Task: estimate the rev-vdW-DF2//r2SCAN+rVV10 result for the etch step (*NH)SiF2(CH3) + HF(g) → *NH2 + SiF3(CH3)(g) (HF breaking the last Si-N back bond) on α-cristobalite SiO$_{2}$ cut along the (101) plane and hydroxylated to 4.9 Q³ Si–OH groups per nm² (1.63 nm² cell) (remark: r2SCAN+rVV10 missed its lab check on barriers).
Answer: reaction barrier measured from the adsorbed initial state 0.43 eV, E$_{TS}$ (relative to separated reactants) -0.03 eV, activation energy of the reverse reaction starting from the adsorbed products 0.91 eV and overall activation barrier including desorption (largest uphill energy difference from any state to a later one) 0.43 eV

Q: What does r2SCAN+rVV10 give for the reaction N-H* + SiH2(NEt2)2 → N-SiH2(NEt2)* + HNEt2 (first ligand exchange) on (NH$_{2}$ + H)/Si(100)-(2×1) at one pair per dimer with all NH$_{2}$ along the same edge of the row (1.18 nm² cell) (remark: this method missed its lab check on barriers; a higher saddle may lie on the way; crowded by its periodic images)?
A: The ΔE‡ relative to the adsorbed reactants is 1.01 eV, the energy of the transition state with respect to the infinitely separated reactants is 0.33 eV and the largest energy rise from any state to any later state along the reaction coordinate, including product desorption is 1.01 eV.